Computed values

vdW bilayer of InSe with zero twist angle and AbbA BccB stacking, under +4% biaxial strain, stacking listed bottom to top, anions in uppercase; optB86b-vdW (remark: not checked against measurements); theoretical electronic band gap: 0.44 eV
antipolar Pbca phase of Hf₀.₅Zr₀.₅O₂ with Sc and Ta substituted on 6.25% and 6.25% of the cation sites, respectively, cell and ions relaxed to zero stress, single Hf₁₄Zr₁₄Sc₂Ta₂O₆₄ SQS cell; HSE06 on r2SCAN+rVV10 geometries (remark: not checked against measurements); theoretical electronic band gap (counting any defect levels): 5.33 eV
O-deficient, La-doped monoclinic HfO₂ (P21/c), 18.8% of cation sites holding La and 4.69% of O sites empty for charge neutrality, cell and ions relaxed to zero stress, single Hf₂₆La₆O₆₁ SQS cell; HSE06 on r2SCAN+rVV10 geometries (remark: not checked against measurements); theoretical electronic band gap (counting any defect levels): 5.50 eV
silicon-doped Hf₀.₅Zr₀.₅O₂, antipolar orthorhombic phase (Pbca), dopant concentration 6.25% of cation sites, film constrained in plane to the (001) net of the polar phase, biaxially strained by +1%, own lowest-energy orientation, alloy modeled by one Hf₁₅Zr₁₅Si₂O₆₄ SQS; HSE06 on r2SCAN+rVV10 geometries (remark: not checked against measurements); theoretical electronic band gap (counting any defect levels): 5.25 eV
wurtzite AlN with 8.33% Mg and 8.33% Ti on the cation sublattice, film orientation (0001), biaxial strain -3%, one Al₄₀Mg₄Ti₄N₄₈ SQS, switching path: uniform, via layered hexagonal; HSE06 on r2SCAN+rVV10 geometries; theoretical electronic band gap (at the transition state): 2.39 eV
HfO₂ in the centrosymmetric orthorhombic Pbcn structure with gadolinium and cerium substituting for 6.25% and 3.12% of the cations, respectively, and charge-balancing vacancies at 1.56% of the oxygen positions, cell and ions relaxed to zero stress, single Hf₂₉Gd₂CeO₆₃ SQS cell; HSE06 on r2SCAN+rVV10 geometries (remark: not checked against measurements; 4f levels left out); theoretical electronic band gap (counting any defect levels): 4.02 eV
polar Pca2₁ Hf₀.₅Zr₀.₅O₂ containing Sc on 12.5% of cation sites together with compensating O-site vacancies on 3.12% of O sites, (001)-oriented film at +2% biaxial strain, single Hf₁₄Zr₁₄Sc₄O₆₂ special quasirandom structure; HSE06 on r2SCAN+rVV10 geometries (remark: not checked against measurements); theoretical electronic band gap (counting any defect levels): 5.17 eV
layered hexagonal (held flat) Al0.75Sc0.25N with Ti on 18.8% of the cation sites and compensating vacancies on 6.25% of the cation sites, stress-free, one quasi-random Al24Sc12Ti9N48 cell; r2SCAN (remark: the same calculation in HSE06 missed its lab check); theoretical electronic band gap (counting any defect levels): 1.42 eV
wurtzite AlN doped with Sc (50% of all cation sites), with the dopants filling adjacent c-planes in sequence, no external stress, supercell composition Al₂₄Sc₂₄N₄₈; HSE06 on r2SCAN+rVV10 geometries (remark: this method missed its lab check); theoretical electronic band gap (counting any defect levels): 4.39 eV
polar orthorhombic (Pca21) ZrO2 with Se on 1.56% of the anion sites, stress-free, Zr32O63Se cell; HSE06 (remark: not checked against measurements); theoretical electronic band gap (counting any defect levels): 4.11 eV
polar Pca2₁ HfO₂ containing Sc on 6.25% of cation sites together with compensating O-site vacancies on 1.56% of O sites, (001)-oriented film at +3% biaxial strain, single Hf₃₀Sc₂O₆₃ special quasirandom structure; HSE06 on r2SCAN+rVV10 geometries (remark: not checked against measurements); theoretical electronic band gap (counting any defect levels): 5.10 eV
wurtzite AlN with 8.33% La on the cation sublattice, cell and ions relaxed to zero stress, single Al₄₄La₄N₄₈ SQS cell; HSE06 (remark: this method missed its lab check); theoretical electronic band gap (counting any defect levels): 4.25 eV